As6SSe4Te4, freestanding sheet; DFT (r2SCAN); computed band-gap energy 1.12 eV
Ca3MnO4 (C2/m), +1% biaxial strain in the (010) plane, other dimensions held; DFT-PBEsol; computed band-gap energy 1.08 eV
Al6N5P (P3m1); PET-MAD-S 1.6 (machine-learned potential); E_f -1.34 eV per atom
Cs2ScTlCl6 (Fm-3m); DFT-PBEsol; CBM effective mass 1.62 m_0
3R-MoS2 (R3m), -3% biaxial strain parallel to (0001); PBE+D3(BJ); strain perpendicular to the (0001) plane 1.654 %
PdNi2Sn intermetallic (Fm-3m); DFT-PBE; volume per atom 14.2 Å³/atom
ScRh3Co3P4 (scandium rhodium cobalt phosphide) (Pm), -3.6% [010] uniaxial strain; DFT-PBEsol; volume per atom 12.3 Å³/atom
InAl6Sb5As2 (Imm2); HSEsol; computed band-gap energy 1.39 eV
ordered Ta0.75Nb0.25Ru (I4/mmm), P = 16 GPa; PBE+SOC; density of states within about 0.2 eV of the Fermi energy 0.861 states/eV per atom
TaSbO5 (Pmc2_1); PET-MAD-S 1.6 (machine-learned potential); compression modulus 37 GPa
PbSi2C3 (P3m1); DFT-PBEsol; lowest q = 0 optical phonon frequency ν_opt (minus sign if imaginary) 102.8 cm-1
ordered Cd0.5Hg0.5Se0.5Te0.5 (R3m); DFT (r2SCAN); volume per atom 32.3 Å³/atom